Simulation summary

Co at the Σ3 (112)[1-10] symmetric tilt grain boundary in fcc Rh, substituting on the most compressed Rh site, one solute atom per 0.71 nm² | r2SCAN (remark: this method missed its lab check) | segregation energy from a substitutional site in bulk Rh (negative if bound) 0.00 eV